Calculated properties

NaLa(SO$_{4}$)$_{2}$ (P$\bar{1}$) by DFT-r2SCAN -> 2p orbital population per O atom (occupied states) 4.8, VBM-referenced center of mass of the occupied O 2p partial DOS -2.77 eV
C3H10Br3HgN (P21/c) by r2SCAN+rVV10 -> 2p orbital population per C atom (occupied states) 3.1, VBM-referenced center of mass of the occupied C 2p partial DOS -4.91 eV, 4p orbital population per Br atom (occupied states) 5.6, VBM-referenced center of mass of the occupied Br 4p partial DOS -0.98 eV